formula & space group & theory & average volume per atom [Å3/atom] \\
\hline
Ag$_4$In$_3$Al(SeO$_4$)$_8$ & C2/m, no. 12 & r²SCANh & 14.2 \\